Calculated properties

monoclinic ZrO2(-111) hydroxylated to 4.5 bridged OH groups/nm², surface Zr atom (bonded to 6 O, and to N of the adsorbate; 1.2 Å below the adsorbate-free surface's top heavy atom) beside the adsorbed product of the step O-Zr(C5H5)(NMe2)2* → O-Zr(C5H5)(NMeCH2)* + HNMe2 (earlier: ZrCp(NMe2)3 binds at O-H and loses NMe2 as HNMe2), coverage = 0.75/nm2 / HSE06 ΔSCF on r²SCAN+rVV10 geometries (remark: its lab check passed, but had no case like this; the product may have lower forms; less sure, as electrons probably drifted into a level that the hole pulls down; less sure for a transition metal in a compound) / core-level Zr 3d5/2 binding-energy shift (relative to the substrate's own line) 0.06 eV
HfO2/SiO2 on strained Si0.75Ge0.25(001) lattice-matched in plane to Si, O atom (bonded to 2 Si at 1.61 to 1.64 Å with an angle of 141°; 4.1 Å from the defect's centre; 0.8 Å into the amorphous SiO2 from the Si0.75Ge0.25/SiO2 interface at the channel's lower face) at a Si dangling bond (backed by two Ge and one Si) with added Cl (charge 0; 0.1 Å into the Si0.75Ge0.25 from the Si0.75Ge0.25/SiO2 interface at the channel's lower face) in a stack / r²SCAN ΔSCF on HSE06 geometries (remark: atoms' shifts narrowly missed their lab check; one small model of the interface; the alloy is an ordered stand-in) / core-level O 1s binding-energy shift (relative to the mean line inside the amorphous SiO2 on the channel's upper face without the defect) -0.65 eV
gaseous Mo(NHSiH2NHSiH2N(CH3)2)(N(CH3)2)3 / ωB97M-V//ωB97X-D3(BJ) / ground-state spin multiplicity 1
Cu [Fm-3m], randomly placed F atoms on Cu sites, 2.9 per 100 lattice sites, atoms at rest, averaged over directions / LDA + Kubo-Greenwood on PBEsol geometries (remark: many defects may have changed form on relaxing) / residual resistivity 11.4 μΩ cm / residual resistivity per defect concentration 4.0 μΩ cm per % of sites
amorphous InGaZnO_x (In/Ga/Zn molar ratio 1/1/4), In atom (bonded to 5 O; 3.97 Å from the defect) at an O vacancy holding one H (charge -1; as H on metal; the missing O was bonded to 1 In, 1 Ga and 2 Zn; nearest metals Ga at 1.9 Å, Zn at 2.1 Å, In at 2.4 Å, Zn at 2.6 Å and In at 3.3 Å) / LAK on r²SCAN geometries (remark: such values missed their lab check, which had only other elements; a learned potential made the glass; it may ionize in a larger cell; metals trap two of the electrons, and in HSE06 such forms are almost never as stable as charge +1) / quadrupole coupling C_Q of ¹¹⁵In 71 MHz
bare m-HfO2(001) with adsorbed ClF3, coverage 0.95 per nm², reacted: split into FCl (on O) and 2 × F (on Hf), 2 Cl-F bonds opened / rev-vdW-DF2//r²SCAN+rVV10 (remark: not checked against measurements; the surface is metastable, as it has a lower form) / reactive adsorption energy from the gas (negative if exothermic) -4.91 eV
bare WC(0001), ending in W, ordered monolayer of the carboxylic acid C13H26O2 (R-COOH → RCOO* + ½ H2, R = dodecyl), 4.55 molecules/nm², 1 per cell / r²SCAN+rVV10 on rev-vdW-DF2 geometries (remark: this kind of calculation missed its lab check; such changes were mostly too negative; a carboxylate has bent over, and binds through its carbon too) / change in work function on coating -0.73 eV
amorphous SiO2 surface with a free OH density of 1.4 nm⁻², one impact of a neutral 5 eV O atom, incident along the normal, aimed at a point 0.1 Å from the highest Si atom, on a line that passes 1.28 Å from O at the top and 1.96 Å from H 0.1 Å above the top, slab at 0 K / r²SCAN molecular dynamics (remark: not checked against measurements; one trajectory, not a mean; a learned potential made the glass) / number of the slab's bonds left broken 0.00
HI on F-precovered Ru(0001) (11.8 F/nm²), 1.02 nm² of surface per periodic cell / r²SCAN+rVV10//rev-vdW-DF2 (remark: the same calculation in rev-vdW-DF2 missed its lab check on clean surfaces; an adsorbed state may be short-lived) / change in adsorption energy from the clean surface (positive if weaker) 0.19 eV
amorphous In-Zn oxide (In:Zn = 5:1), O atom (bonded to 4 In; 3.84 Å from the defect) at an O vacancy with one H 4.1 Å away (charge +1; as H on metal; the missing O was bonded to 4 In; the metals nearest to the vacant site are In at 2.2 Å, In at 2.3 Å, In at 2.5 Å, In at 2.7 Å and Zn at 2.9 Å) / r2SCAN meta-GGA (remark: not checked against measurements; a learned potential made the glass; without the cell's charged background, about 0.2 eV higher per unit of positive charge; with the core hole its sign may differ) / initial-state O 1s binding-energy shift (relative to its element's mean in the defect-free film) 0.20 eV / initial-state O 1s binding-energy shift (relative to the same atom without the defect) 0.12 eV
H/Ge(110) at a coverage of one H on every top-layer Ge atom, etch step (*Ge)(*GeH)2Ge• + PF5(g) → (*Ge)(*GeH)2GeF + PF4(g) (the dangling bond taking F from PF5), computational cell spanning 1.36 nm² in the surface plane / r²SCAN+rVV10 / zero-point correction to the transition-state energy (relative to the separated reactants) -0.05 eV / zero-point correction to the reaction energy (from the separated reactants to the separated products) -0.07 eV
bare rutile SnO2(110), etch step CH2F2(g) → CH2F (on 1 O and 1 Sn) + F (on 1 Sn) (CH2F2 breaking its C-F bond), 1.29 nm² cell / r²SCAN+rVV10 (remark: sensitive to the slab's thickness) / zero-point correction to the activation barrier (from the adsorbed state) -0.04 eV / zero-point correction to the transition-state energy (relative to the separated reactants) 0.01 eV / zero-point correction to the adsorption energy before reaction 0.05 eV / zero-point correction to the reaction energy (from the separated reactants to the product) 0.03 eV
clean β-Si3N4(0001) surface, C atom (bonded to 3 H and N; C-N 1.49 Å) of intact adsorbed Hf(NEtMe)4, coverage = 0.67/nm2 / PBEsol ΔSCF on r²SCAN+rVV10 geometries (remark: not checked against measurements; the surface is metastable, as it has a lower form; partly dissociated, with a bond stretched by over 18%) / core-level C 1s binding-energy shift (relative to C bonded to 3 H and N in gaseous Hf(NEtMe)4, a mean over 4 such atoms) -0.36 eV
gaseous Hf(NH2)4, name: tetraamidohafnium / G0W0@ωB97X-D3(BJ)//ωB97X-D3(BJ) (remark: not checked against measurements) / binding energy of occupied level 1 (counted from the highest, with levels of like energy grouped) 9.1 eV / binding energy of occupied level 2 (counted from the highest, with levels of like energy grouped) 9.4 eV / binding energy of occupied level 3 (counted from the highest, with levels of like energy grouped) 9.8 eV / binding energy of occupied level 4 (counted from the highest, with levels of like energy grouped) 12.5 eV / binding energy of occupied level 5 (counted from the highest, with levels of like energy grouped) 13.3 eV / binding energy of occupied level 6 (counted from the highest, with levels of like energy grouped) 15.7 eV
4H-carborundum, Mg_Si-Be_Si associate, 4H polytype, charge -1, spin 1/2, on the hexagonal site of Si and the hexagonal site of Si, about C1 symmetry, nucleus: Mg with 4 C at 2.06 to 2.19 Å, part of the defect, 2.17 Å from the atom with the most spin / DD-PBE0 on HSE06 geometries (remark: may be spin-contaminated; the isotropic part lacks core polarization) / isotropic ²⁵Mg hyperfine coupling a 6.65 MHz / axial ²⁵Mg hyperfine coupling b (A∥ = a + 2b) 2.21 MHz
CdTe [F-43m], in compression along [110], other stresses relaxed / r2SCAN meta-GGA (remark: past the first instability in r2SCAN) / distance between the Cd-Te neighbours that the load stretches most (at 12% compressive strain) 2.807 Å / distance between the Cd-Te neighbours that the load stretches most (at 14% compressive strain) 2.807 Å / distance between the Cd-Te neighbours that the load stretches most (at 16% compressive strain) 2.807 Å / distance between the Cd-Te neighbours that the load stretches most (at 18% compressive strain) 2.813 Å / distance between the Cd-Te neighbours that the load stretches most (at 20% compressive strain) 2.816 Å / distance between the Cd-Te neighbours that the load stretches most (at 22% compressive strain) 2.828 Å